Computed values

GeS(100) [Pnma] covered by KCuO2(010) [Cmcm]
functional: r2SCAN+rVV10 with HSE06 band edges
valence band offset of the film with respect to the substrate: -0.28 eV
conduction band offset of the film with respect to the substrate: 0.97 eV

P63/mmc WS2(0001) on P-4m2 AlInAs2(112) [zincblende (110)]
functional: r2SCAN+rVV10 with HSE06 band edges
valence band offset of the film with respect to the substrate: -0.11 eV
conduction band offset of the film with respect to the substrate: -0.01 eV

AgAlTe2(101) [I-42d] covered by CsCuO(110) [Cmcm]
functional: r2SCAN+rVV10 with HSE06 band edges
valence band offset of the film with respect to the substrate: 1.32 eV
conduction band offset of the film with respect to the substrate: 1.55 eV

MgI2(0001) [P-3m1] covered by Y2MoO6(010) [C2/c]
functional: r2SCAN+rVV10 with HSE06 band edges
valence band offset of the film with respect to the substrate: -0.96 eV
conduction band offset of the film with respect to the substrate: -1.76 eV